Computed values

With HSE06, we obtain for Zn6TeS5 in P31m a mixing energy relative to ZnTe and ZnS in the P63mc structure of 26.64 meV/atom.